Simulation summary

monoclinic zirconium oxide in P2<sub>1</sub>/c, (Ca<sub>Zr</sub>–Ti<sub>Zr</sub>) defect complex, charge -1, spin 1/2, about C1 symmetry, nucleus: Zr with 7 O at 2.05 to 2.22 Å, 2.2 Å from the atom with the most spin
functional: r2SCAN on HSE06 geometries
remark: this charge is never the stable one; the isotropic part is numerically unsure by about 3 MHz; the isotropic part lacks core polarization; in a test radical the isotropic part was over 25% off the all-electron value
isotropic ⁹¹Zr HFCC: 6.37 MHz